Formula	Symmetry	Theory	Shear modulus μ [GPa]	Tensile modulus [GPa]
LiTcIr2	P-6m2	r²SCAN	109	275
VClF2	Cc	r2SCAN+U	19.3	51.5
Gd2ScB6	P6/mmm	PBE	147	338
Li3Ti2B6	P-6m2	r²SCAN	58	138